Calculated properties

W at the Σ9 (221)[1-10] symmetric tilt grain boundary in fcc Cu, 1.3 solute atoms per nm² by r2SCAN (remark: this method missed its lab check) => segregation energy at the most stable site, relative to the most stable site in bulk Cu (negative = bound) -0.18 eV